Crystal & Case & Theory & Remark & Shortest W-W distance within the cluster [Å] & Net Bader charge on the cluster [e] & Net Hirshfeld spin moment on the cluster [μB] & Adhesion energy against the free cluster frozen in this shape (positive if bound) [eV] \\
\hline
a 3-atom W cluster on TiN(111), with a full layer of NH in the places of the next N & lowest flat-lying form & r²SCAN+rVV10 & an idealized termination & 2.63 & 2.31 & 1.3 & 8.39 \\